DFT results

* Al atom dissolved interstitially in amorphous TiSi2O6, q = +3, mean over supercells: DD-PBE0 on r2SCAN geometries (remark: not checked against measurements; a learned potential made the glass) diffusion barrier for 10 Å of travel starting at the global-minimum site 3.08 eV
* Ca-substituted polar orthorhombic HfO2 with Ca on 3.12% of cation sites and 1.56% of the O sites vacant to compensate it, (001) layer under equibiaxial strain of -1%, one Hf31CaO63 special quasi-random cell, domain-wall-free switching through Pbcm with oxygen displaced across the cation layers: r2SCAN (remark: not checked against measurements) ferroelectric switching energy barrier 173.2 meV per formula unit, energy of the switched state relative to the initial state, with the dopant sites unchanged -0.1 meV per formula unit, spontaneous polarisation along c, taken as half the switched charge 66.9 μC/cm²
* gaseous WO2: ωB97M(2)//PBE0-D3(BJ) E(S = 1) − E(S = 0) 24.9 kJ mol⁻¹
* Cs + Au system (two neutral atoms in free space), lowest state identified, atoms colliding head-on, vs. initial relative kinetic energy: scalar-relativistic ωB97M-V (remark: not checked against measurements) minimum interatomic separation R_min in a collision at 1 eV 2.152 Å, minimum interatomic separation R_min in a collision at 3 eV 2.030 Å, minimum interatomic separation R_min in a collision at 10 eV 1.813 Å, minimum interatomic separation R_min in a collision at 30 eV 1.568 Å, minimum interatomic separation R_min in a collision at 100 eV 1.286 Å, minimum interatomic separation R_min in a collision at 300 eV 1.039 Å
* gas-phase dissociative ionization e⁻ + MoCl2(OEt) → MoCl2 + OEt⁺ (rearranged) + 2 e⁻: r2SCAN-D4//ωB97X-D3(BJ) (remark: not checked against measurements) reaction threshold energy from thermochemistry at 0 K 10.22 eV
* wurtzite gallium(III) nitride [P6_3mc], Ni substitutional on Ga, N↑ − N↓ equivalent to 3 μB at q = 0 and 2 μB at q = -1: HISS configuration-coordinate difference ΔQ between the q = 0 and q = -1 equilibrium geometries 1.04 amu^½ Å, max. atomic displacement, 0/-1 0.13 Å
* AlN(0001) slab in which three of every four top aluminum atoms carry NH2 and the fourth carries NH3, butylphosphonic acid adsorbed, 1.00 nm² supercell: transition-state theory on ωB97M-V//r2SCAN+rVV10 (remark: not checked against measurements; the polar slab has an unscreened field) Arrhenius activation energy of molecular desorption at 250 °C 0.95 eV, decadic logarithm of the molecular desorption rate constant in s⁻¹ at 150 °C 8.7, decadic logarithm of the molecular desorption rate constant in s⁻¹ at 250 °C 10.9, decadic logarithm of the molecular desorption rate constant in s⁻¹ at 350 °C 12.4
* khatyrkite (copper dialuminide), single-crystalline, (111) top surface, in-plane current with I ⟂ [10-1], specularity parameter p = 0 at all surfaces: r2SCAN + a Boltzmann size-effect model (remark: not checked against measurements; its bulk resistivity comes from a calculation that missed its lab check) resistivity of a 5 nm wide square wire at 295 K 19.9 uOhm cm, resistivity of a 10 nm wide square wire at 295 K 12.9 uOhm cm, resistivity of a 20 nm wide square wire at 295 K 9.21 uOhm cm
* polar orthorhombic (Pca21) ZrO2 with Ce on 6.25% of the cation sites, (001) film at -2% biaxial strain, one quasi-random Zr30Ce2O64 cell: r2SCAN+rVV10 average transverse effective charge Z*_T of Ce 5.56 e, average transverse effective charge Z*_T of Zr 5.41 e, average transverse effective charge Z*_T of O -2.71 e
* TaCl3 on the Si-terminated (10-12) surface of TaSi2: rev-vdW-DF2 (remark: the surface itself rearranges) change in zero-point vibrational energy (ZPVE) upon adsorption 0.03 eV, net QTAIM charge on the adsorbate -0.29 e, ΔΦ_ads at an area of 1.53 nm² per adsorbate 0.25 eV, highest harmonic vibrational frequency of the adsorbate 332 cm⁻¹
* adsorbate-free Mo(110), surface Mo atom (bonded to H and 10 Mo; level with the adsorbate-free surface's top heavy atom; one of 2 alike) beside the adsorbed product of the step SiHMe3 → SiMe3* + H*, adsorbate coverage of 0.89 per nm²: PBEsol ΔSCF on r2SCAN+rVV10 geometries (remark: its lab check passed, but had no case like this; the product may have lower forms) binding energy of the Mo 3d5/2 photoemission line (zero at the Fermi level, calibrated using one measured line) 227.69 eV, ΔBE(Mo 3d5/2) vs. the substrate peak -0.21 eV
* decomposition of surface-bound CH3C(CH)CHC(CH3)CH2O to surface-bound CH3C(C)CHC(CH3)CH2O and hydrogen adatom on Ru(0001): rev-vdW-DF2 (remark: this method missed its lab check) activation barrier relative to the adsorbed reactant 0.22 eV